Calculated properties

Within r²SCAN+SOC, Ta2W3 (No. 166) is found to have a near-Fermi-level density of states (DOS, window half-width ≈ 0.2 eV) of 0.416 states/eV per atom.
Hf3Au2CuAl3 (No. 189) was studied in HSE06, where its near-Fermi-level density of states (DOS, window half-width ≈ 0.2 eV) equals 0.247 states/eV per atom.